DFT results

compound  space group  functional  magnetic moment [μ_B/atom]
Be3Pt2  #139  r2SCAN+rVV10  0.0